crystal & system & theory & remark & smallest-magnitude principal value of the ²⁷Al hyperfine tensor [MHz] & intermediate-magnitude principal value of the ²⁷Al hyperfine tensor [MHz] & largest-magnitude principal value of the ²⁷Al hyperfine tensor [MHz] \\
\hline
2H-AlN & Ta atom occupying an Al lattice site (Ta$_{Al}$), charge 0, spin 1, about C3v symmetry, nucleus: Al with 4 N at 1.87 to 1.92 Å, 2.88 Å from the atom with the most spin, mean of 3 alike & hybrid DFT (HSE06) & the isotropic part lacks core polarization & 11.0 & 11.6 & 11.9 \\
sapphire (Al$_2$O$_3$) & Mo atom occupying an Al lattice site (Mo$_{Al}$), charge -1, spin 1, about C3 symmetry, nucleus: Al with 6 O at 1.80 to 1.99 Å, 3.49 Å from the atom with the most spin, mean of 3 alike & hybrid DFT (HSE06) & the isotropic part lacks core polarization & 7.77 & 7.89 & 10.0 \\